Calculated properties

Calculations on a neutral Al-on-Ru antisite in RuCo2PtAl4 (space group Cmmm) (32-atom cell) with DFT-HSE06 yield a density of states within about 0.4 eV of the Fermi level of 0.238 states/eV per atom, a spin polarisation near the Fermi level of 6.99 %, a net spin moment of the cell of 5.288 μB and a largest spin moment on one atom of 1.151 μB.
With DFT-r2SCAN, we obtain for TiMo4 (space group R-3m) a density of states within about 0.4 eV of the Fermi level of 0.566 states/eV per atom.
Calculations on a neutral missing niobium atom (V_{Nb}) in TaNbW6 (space group P4/mmm) (32-site supercell) with r²SCAN+SOC yield a density of states within about 0.4 eV of the Fermi level of 0.483 states/eV per atom.
With DFT-HSE06, we obtain for SrMgZnCuSi2 (space group C2/m) a density of states within about 0.4 eV of the Fermi level of 0.313 states/eV per atom and an energy of mixing from SrMgZn2Si2 and SrMgCu2Si2 in the P-3m1 structure of 4.900 meV/atom.
Calculations on a fluorine dopant on a carbon site (F_{C}) (site 3 of 3) in Ta4Cr3C7 (space group R3) (x_F = 7.14%) with DFT-PBEsol yield a density of states within about 0.4 eV of the Fermi level of 0.496 states/eV per atom, a spin polarisation near the Fermi level of 15.76 %, a net spin moment of the cell of 7.126 μB and a largest spin moment on one atom of 1.531 μB.
With DFT-HSE06, we obtain for a hafnium dopant on a zirconium site (Hf_{Zr}) in Zr2CuAl5 (space group Pbam) (1 out of 8) a density of states within about 0.4 eV of the Fermi level of 0.213 states/eV per atom.
Calculations on Au2Zn2In (space group I4/mmm) with r²SCAN+SOC yield a density of states within about 0.4 eV of the Fermi level of 0.314 states/eV per atom.
With DFT-r2SCAN, we obtain for Pt substituting for Pd in MnFe2Pd2Ni7 (space group P-4m2) (1 in 8) a density of states within about 0.4 eV of the Fermi level of 0.542 states/eV per atom, a spin polarisation near the Fermi level of -48.26 %, a net spin moment of the cell of 64.26 μB and a largest spin moment on one atom of 3.886 μB.
Calculations on Zr2Pt2SSe7 (space group P3m1) with DFT-r2SCAN yield a density of states within about 0.4 eV of the Fermi level of 0.142 states/eV per atom.
Calculations on TiCr2 (space group Fd-3m) with AM05 yield a density of states within about 0.4 eV of the Fermi level of 0.690 states/eV per atom.
With DFT-PBEsol, we obtain for Ga substituting for Pt in Pt2Si (space group I4/mmm) (12.5% Ga) a density of states within about 0.4 eV of the Fermi level of 0.374 states/eV per atom.
Calculations on a cadmium dopant on a gallium site (Cd_{Ga}) in Au2GaSn2 (space group Cmc21) (1 out of 6) with DFT-r2SCAN yield a density of states within about 0.4 eV of the Fermi level of 0.299 states/eV per atom.
Calculations on Ta4MoS3Se7 (space group R3m) with r²SCAN+SOC yield a density of states within about 0.4 eV of the Fermi level of 0.500 states/eV per atom.
Calculations on YNi2Zn3 (space group P6/mmm) with r²SCAN+SOC yield a density of states within about 0.4 eV of the Fermi level of 0.568 states/eV per atom.
Calculations on a neutral missing tantalum atom (V_{Ta}) in TaMnRuGa (space group F-43m) (32-site supercell) with DFT-PBEsol yield a density of states within about 0.4 eV of the Fermi level of 0.570 states/eV per atom, a spin polarisation near the Fermi level of 24.74 %, a net spin moment of the cell of 11 μB and a largest spin moment on one atom of 3.153 μB.
Calculations on Nb2Mn3Pt (space group R-3m) with DFT-PBEsol yield a density of states within about 0.4 eV of the Fermi level of 1.113 states/eV per atom.